{"formula": "cubic In2O3", "case": "O self-interstitial adjacent to Zr replacing In, charge 0, spin 1/2, on the In site with 6 O at a mean 2.19 Å, about C1 symmetry, nucleus: O with 3 In at 2.11 to 2.23 Å and 1 Zr at 2.18 Å, 2.49 Å from the atom with the most spin", "xc": "PBEsol on HSE06 geometries", "remark": "this charge is never the stable one; the sign means little, as η is near 1", "oxygen-17 quadrupole coupling constant (QCC) [MHz]": -1.03}
{"formula": "β-N4Si3", "case": "Ir replacing Si, defects of charge +1 at 1 × 10²⁰ cm⁻³, no scattering by free electrons or holes", "xc": "r²SCAN + T-matrix and Boltzmann transport", "remark": "this method missed its lab check on dopants that give free carriers; the defect's scattering is probably a little low; this method makes the pure crystal's conductivity far too high", "average defect scattering rate of 2 THz phonons from the force-constant difference alone [ns⁻¹]": 1.3, "average defect scattering rate of 3 THz phonons from the force-constant difference alone [ns⁻¹]": 16, "average defect scattering rate of 4 THz phonons from the force-constant difference alone [ns⁻¹]": 37, "average defect scattering rate of 6 THz phonons from the force-constant difference alone [ns⁻¹]": 170, "average defect scattering rate of 8 THz phonons from the force-constant difference alone [ns⁻¹]": 150, "average defect scattering rate of 12 THz phonons from the force-constant difference alone [ns⁻¹]": 120}
{"formula": "monoclinic HfO2", "sg": "P21/c", "case": "Ni on Hf's site, charge -2, 2 unpaired electrons, no free-carrier scattering, 1e20 defects/cm³, averaged over directions", "xc": "HSE06 (partly with r²SCAN force constants) + T-matrix and Boltzmann transport", "remark": "the same calculation in r2SCAN missed its lab check on dopants that give free carriers; the defect's scattering is probably a little low; leaves out scattering by the defect's spin or reorientation; the host's anharmonic force constants fit less well than usual", "reduction in lattice thermal conductivity at 300 K [%]": 14, "thermal resistivity increment ΔW (300 K) [m K/kW]": 13}
{"formula": "wurtzite ZnO with Ce on 2.08% of the cation sites and compensating vacancies on 2.08% of the cation sites", "case": "stress-free, one quasi-random Zn46CeO48 cell", "xc": "HSE06", "remark": "not checked against measurements", "longitudinal acoustic velocity along c (open circuit) [km s⁻¹]": 6.35}
{"formula": "gaseous Co(CO)(NO)(PH3)", "case": "name: carbonyl(nitrosyl)(phosphine)cobalt", "xc": "G0W0@ωB97X-D3(BJ)//ωB97X-D3(BJ)", "remark": "not checked against measurements; spin-contaminated", "negative of the energy of occupied level 1 relative to vacuum, counted from the highest, degenerate levels grouped [eV]": 7.5, "negative of the energy of occupied level 2 relative to vacuum, counted from the highest, degenerate levels grouped [eV]": 7.7, "negative of the energy of occupied level 3 relative to vacuum, counted from the highest, degenerate levels grouped [eV]": 7.8, "negative of the energy of occupied level 4 relative to vacuum, counted from the highest, degenerate levels grouped [eV]": 8.1, "negative of the energy of occupied level 5 relative to vacuum, counted from the highest, degenerate levels grouped [eV]": 8.2, "negative of the energy of occupied level 6 relative to vacuum, counted from the highest, degenerate levels grouped [eV]": 8.5}
{"formula": "α-cristobalite SiO2(101) with 4.9 Q³ silanols/nm²", "case": "O atom (in C9H17N2O3Ti; bonded to O and C; accepting an H bond from O) of the adsorbed product of the step O-Ti(C5H5)(NMe2)2* + O3 → O-Ti(NMe2)2(C5H5O3)* (earlier: TiCp(NMe2)3 binds at O-H and loses NMe2 as HNMe2), adsorption density 0.61 nm⁻²", "xc": "PBEsol ΔSCF on r²SCAN+rVV10 geometries", "remark": "not checked against measurements; the product may have lower forms; less sure, as electrons probably drifted into a level that the hole pulls down", "O 1s core-level shift (CLS) from O bonded to O in the free O3 molecule [eV]": -2.18}
{"formula": "one Cl atom on free-standing monolayer 1H-WS2 with one S vacancy in the upper face", "case": "where it lands from above", "xc": "r²SCAN+rVV10", "z − z_mid (height above the sheet's mid-plane) [Å]": 1.79, "Bader effective charge of Cl [e]": -0.54, "magnetic moment in the PAW sphere of Cl [μ_B]": 0.07, "shortest distance between the guest Cl and the W atoms of the sheet [Å]": 2.49, "largest shift in position of a sheet atom [Å]": 0.21, "net spin moment [μ_B]": 1}
{"formula": "amorphous GaZnO_x (Ga/Zn = 5/1)", "case": "O atom (bonded to 3 Ga; 3.40 Å from the defect) at an O vacancy (charge 0; the missing O was bonded to 3 Ga; nearest metals Ga at 1.5 Å, Ga at 1.7 Å, Ga at 2.4 Å, Ga at 3.1 Å and Ga at 3.4 Å)", "xc": "HSE06 on r²SCAN geometries", "remark": "such values missed their lab check; a learned potential made the glass", "C_Q (e²qQ/h) of ¹⁷O [MHz]": 5.89}
{"formula": "a single Al adatom at a B step (with a triangular microfacet) of Os(0001)", "xc": "RPBE", "total-energy difference, adatom at the base of the step minus adatom on the terrace [eV]": -0.666}
{"formula": "hydroxylated α-Al2O3(0001) surface with 15.3 bridging OH groups per nm²", "case": "O atom (in a molecule with no bond to the surface; bonded to C; one of 2 alike) of intact adsorbed CoCp(CO)2, adsorption density 0.73 nm⁻²", "xc": "r²SCAN ΔSCF on r²SCAN+rVV10 geometries", "remark": "its lab check passed, but had no case like this", "BE(O 1s) relative to E_vac of the surface prior to adsorption (single-line experimental calibration) [eV]": 538.33, "ΔEB(O 1s) relative to the substrate line [eV]": 4.09, "initial-state component of the O 1s binding energy shift with respect to the substrate line [eV]": 4.00, "final-state contribution to the O 1s core-level shift relative to the substrate peak [eV]": 0.09}
{"formula": "selenium-doped cubic BN (space group F-43m), 3.12% N-site substitution, 2.7×10²¹ cm⁻³", "case": "periodic dopants in charge state q = 0, undoped lattice parameters from r2SCAN, w/o SOC", "xc": "TASK on r²SCAN geometries", "remark": "not checked against measurements; the Fermi level is uncertain", "EF − E_CBM [eV]": 0.680}
{"formula": "precursor complex in the gas-phase ligand metathesis of WO2Cl2 with AlH(CH3)2 giving WH(O)2Cl and Al(CH3)2Cl", "case": "spin multiplicity 1", "xc": "r²SCAN-D4//ωB97X-D3(BJ)", "remark": "not checked against measurements", "ΔH(298 K) relative to separated reactants [kJ/mol]": -150.2}